First-principles data

CaMg2Ga2N4 (Cm), at 300 K by r2SCAN => wavenumber below which modes carry 50% of the heat in a polycrystal with 100 nm grains 107 cm^-1, wavenumber below which modes carry 90% of the heat in a polycrystal with 100 nm grains 291 cm^-1
HoK3O7Si2 (P6_3/mcm, No. 193) by r2SCAN => vibrational free energy at 50 K 70 meV atom⁻¹, vibrational free energy at 100 K 68 meV atom⁻¹, vibrational free energy at 200 K 56 meV atom⁻¹, vibrational free energy at 298 K 37 meV atom⁻¹, vibrational free energy at 600 K -58 meV atom⁻¹, vibrational free energy at 1000 K -238 meV atom⁻¹
F6Mg2Sn (P-31m, No. 162), holes by r2SCAN + SOC => thermoelectric power (TEP) at 900 K with doping of 1e+18 per cubic centimetre 767 μV K⁻¹, thermoelectric power (TEP) at 900 K with doping of 1e+19 per cubic centimetre 569 μV K⁻¹, thermoelectric power (TEP) at 900 K with doping of 1e+20 per cubic centimetre 372 μV K⁻¹, thermoelectric power (TEP) at 900 K with doping of 1e+21 per cubic centimetre 187 μV K⁻¹
AlBrPo (P2_1/c, No. 14) by r2SCAN+rVV10 => vibrational free energy at 50 K 26 meV atom⁻¹, vibrational free energy at 100 K 18 meV atom⁻¹, vibrational free energy at 200 K -11 meV atom⁻¹, vibrational free energy at 298 K -50 meV atom⁻¹, vibrational free energy at 600 K -213 meV atom⁻¹, vibrational free energy at 1000 K -488 meV atom⁻¹
CNdRh3 (Pm-3m, No. 221) by HSE06 => intrinsic carrier density at 300 K 1.3e+21 cm^-3, intrinsic carrier density at 600 K 1.3e+21 cm^-3, intrinsic carrier density at 900 K 1.3e+21 cm^-3
Ba2MgHfS5 (Cmc21) by r2SCAN+rVV10 and r2SCAN => band center of the strongest IR absorption 220 cm^-1, IR intensity of the most intense mode 657 km/mol, ΣI_IR 4166 km/mol, highest polar longitudinal optical phonon frequency 432 cm^-1
MnMo2O8 (P-1, No. 2), at 300 K by r2SCAN+U+rVV10 => wavenumber below which modes carry 50% of the heat in a polycrystal with 100 nm grains 75 cm^-1, wavenumber below which modes carry 90% of the heat in a polycrystal with 100 nm grains 274 cm^-1
Al3LaO6 (C2/c, No. 15) by r2SCAN (remark: without LO-TO splitting) => highest phonon wavenumber at q = 0 (without LO–TO splitting) 966 cm^-1
B5F3O7Sr (Cmc2_1, No. 36) by r2SCAN (remark: signs depend on the cell's orientation) => r51 (electronic contribution) 0.73 pm/V, r13 (electronic contribution) 0.71 pm/V, r33 (electronic contribution) -0.60 pm/V, r42 (electronic contribution) -0.28 pm/V, r23 (electronic contribution) -0.31 pm/V
MnTe2Zn (P-4m2, No. 115) by HSE06 => clamped-ion dielectric permittivity ε(∞) 6.71, RI 2.59, double refraction 0.023, R (below E_g) 0.196, α_el 18.4 Å³ per formula unit
α-NaFeO2-type HfN2Sr, at 300 K by r2SCAN => lattice contribution to the thermal conductivity parallel to a 7.7 W/mK, lattice thermal conductivity κ_l in the b direction 7.7 W/mK, c-axis lattice thermal conductivity 5.5 W/mK
CuDyO8W2 (P-1, No. 2), electrons by HSE06 => thermoelectric power (TEP) at 300 K with doping of 1e+18 per cubic centimetre -611 μV K⁻¹, thermoelectric power (TEP) at 300 K with doping of 1e+19 per cubic centimetre -413 μV K⁻¹, thermoelectric power (TEP) at 300 K with doping of 1e+20 per cubic centimetre -219 μV K⁻¹, thermoelectric power (TEP) at 300 K with doping of 1e+21 per cubic centimetre -67 μV K⁻¹